Simulation summary

When ScYLiNaSeS3 (#160) (gap: HSE06, wavelength: 214, period: 100, width: 30, height: 150) is calculated with r2SCAN with the gap of HSE06, with independent particles, the optical constant n of the film at a wavelength of 214 nm is 2.29 and the optical constant k of the film at 214 nm is 1.32.